DFT results

| Formula | Symmetry | Case | Theory | Remark | Result |
|---|---|---|---|---|---|
| ScAlN2 | P4/mmm | +1.5% shear strain between [100] and [001] | optB86b-vdW | - | theoretical bandgap 0.66 eV |
| trigonal In₂GaSeS₃ | P3m1 | - | LDA | - | DOS near EF (about ±0.2 eV) 0.423 states/eV per atom |
| hexagonal Li₆PAs | P-6m2 | +3% biaxial strain in the (10-10) plane | GGA-PBE | - | directionally averaged hole effective mass (harmonic mean) 0.460 m_0; strain energy 7.625 meV atom⁻¹; mean biaxial stress (tension positive) 2.492 GPa |
| orthorhombic La₂WMoN₆ | Pmm2 | +1.2% uniaxial strain along [010] | RPBE | - | DOS near EF (about ±0.2 eV) 0.088 states/eV per atom |
| hexagonal ZnIn₂SnO₆ | P-6m2 | at 10 GPa | LDA | - | mean atomic volume 11.8 Å^3/atom |
| TaNbNi2Al4 | Cm | +2.25% biaxial strain in the (001) plane | GGA-PBE | - | DOS near EF (about ±0.2 eV) 0.782 states/eV per atom |
| rhombohedral ScAl₅N₆ | R32 | - | MACE-MPA-0+D3(BJ) (machine-learned potential) | - | formation enthalpy -1.49 eV per atom |
| trigonal ZrSnS₂Se₂ | P3m1 | - | r²SCAN | doubtful: it includes the strain energy of another functional's geometry | formation enthalpy -1.08 eV per atom |
| monoclinic NiCu₂Al | P2/m | -1% biaxial strain in the (001) plane | GGA-PBE | - | theoretical bandgap 0.00 eV |
| rhombohedral MoCuAl₁₀ | R-3 | - | EAM (force field) | - | lowest optical phonon frequency at Γ (imaginary shown as negative) 61.95 cm⁻¹ |
| MgZn3Se2Te2 | P3m1 | +0.8% biaxial strain in the (0001) plane | AM05 | - | mean atomic volume 27.5 Å^3/atom |
| NiPO₃ | - | isolated sheet | GGA-PBEsol | not the ground state | ionization potential (IP) 7.09 eV |